hexagonal Nb3ReS8 in P-6m2, No. 187; r2SCAN+D3(BJ); DOS within ~0.4 eV of EF 0.631 states/eV per atom
Si5Se5S in Cm; DFT-HSE06; DOS within ~0.4 eV of EF 0.260 states/eV per atom
Ti10TaNb in C2/m, +3.6% biaxial strain in the (001) plane; HSE12s; DOS within ~0.4 eV of EF 1.164 states/eV per atom
orthorhombic Al6Ru5 in Immm, No. 71; r2SCAN+rVV10; DOS within ~0.4 eV of EF 0.673 states/eV per atom